Computed values

Formula & Symmetry & Case & Theory & Remark & Surface energy [J/m²] \\
\hline
cubic potassium tantalate & - & (310) face & r²SCAN & - & 1.11 \\
BeInAl₂SiN₅ & P1 & (100) face & r²SCAN & may be polar & 1.91 \\